First-principles data

Compound & Space group & Method & Lowest zone-center optical phonon frequency (negative if imaginary) [cm^-1] \\
\hline
trigonal CaZrMoO$_{6}$ & P312 & MACE-MPA-0 (machine-learned potential) & -74.63 \\